Calculated properties

Crystal  Case  Theory  Remark  Binding energy of occupied level 24 (counted from the highest, with levels of like energy grouped) [eV]
gaseous SiF3(NEt2)  name: (diethylamino)trifluorosilane  G0W0@ωB97X-D3(BJ)//ωB97X-D3(BJ)  not checked against measurements  38.2